First-principles data

DFT-r2SCAN run on a Σ3(111) grain boundary in Mo with C for its tight atom finished: GB excess volume = 0.486 angstrom, specific resistance γR = 1.179 fΩ m²